## La3Pd7Ge4 (C2/m), (2 0 -1) slab
r²SCAN results
molecular H2S adsorption energy (DFT, r2SCAN): -0.67 eV